Computed values

AgTcO<sub>4</sub>(001) (I4<sub>1</sub>/a)/HfZrO<sub>4</sub>(001) (P-1) [baddeleyite (001)] junction | r²SCAN+rVV10 | work of separation 1.60 J/m2 | shortest interfacial contact distance 2.18 Å | interface dipole -0.230 eV